DFT results

Boltzmann equation in r2SCAN run on Y4InN3 (P63/mmc) (remark: without scattering by electrons; metallic, and in good metals electrons carry most of the heat; the lattice part leaves out scattering by electrons, so may be too high) finished: r²SCAN Wiedemann-Franz electronic thermal conductivity κel at 300 K = 25.00 W/(m·K), max-to-min anisotropy ratio of the phonon thermal conductivity at 300 K from r²SCAN BTE calculations = 2.26, lattice contribution to the thermal conductivity along the least conducting axis at 300 K, calculated by solving the BTE with the r²SCAN functional = 3.46 W/(m·K), average κL (r2SCAN, 300 K) = 6.37 W/(m·K)
vdW-DF-cx run on Ta3NbSe2 (P4mm) finished: magnetic moment per atom = 0.0 μ_B/atom
HSE run on MgAl2Ge2O8 (P-1) finished: theoretical min. direct gap = 5.64 eV, theoretical energy gap including spin-orbit interaction = 5.64 eV
time-dependent r2SCAN run on Sr4FeIrO8 (Cmmm) finished: energy loss at the strongest EEL peak by time-dependent density functional theory = 31.8 eV
r2SCAN+rVV10 run on Ba3In2P4 (C2/c), (100) surface finished: surface formation energy = 0.6 J m-2
the Bethe-Salpeter equation for an X-ray absorption spectrum (on r2SCAN's bands) run on SrCuSF (P4/nmm) finished: F K-edge XANES first-peak cross section (BSE) = 1.09 Mb
rev-vdW-DF2 run on Bi₂SnTe₄ (R-3m) finished: magnetic moment per atom = 0.0 μ_B/atom
Meep, on r2SCAN with the gap of HSE06 run on cubic Co₃O₄ finished: polarization extinction ratio (PER) of the wire grid at 365 nm = 7.7 dB, wire grid polarizer transmission (365 nm) = 84 %